{"formula": "GaAl3PAs3", "sg": "Amm2, orthorhombic", "case": "substitutional Cd impurity at the Al site (Cd_Al) (next to 4 As), site fraction 1/18", "xc": "PBEsol", "remark": "doubtful: it relaxed to a cell whose proportions differ from the given one's by over 8%", "substitution energy E_sub [eV]": 1.68}
{"formula": "Y2PdAu3Al4", "sg": "P-4m2, tetragonal", "case": "substitutional Fe impurity at the Pd site (Fe_Pd), site fraction 1/4", "xc": "SOGGA11", "remark": "doubtful: it includes the strain energy of another functional's geometry", "substitution energy E_sub [eV]": 1.59}
{"formula": "scheelite-type BaWO4", "case": "substitutional Ti impurity at the W site (Ti_W), site fraction 1/8", "xc": "PBEsol", "substitution energy E_sub [eV]": 3.23}
{"formula": "NaLiY2F8", "sg": "Cmcm", "case": "Cl substituting for F (next to 1 Na and 2 Y), 1 in 16", "xc": "r2SCAN", "substitution energy E_sub [eV]": 2.92}